Simulation summary

1. Sn₄CdSe₂Te₃ (space group R3m): HSE06 formation energy -0.35 eV/atom